First-principles data

DFT-PBEsol gives randomly distributed Zr_Ru substitutional defects in ruthenium (P6_3/mmc) (defect-to-lattice-site ratio 12.0:100) a density of 11.8 g/cm³ and a volume change from the perfect crystal with as many sites (uncertain by 0.5 points or more) of 6.3 %.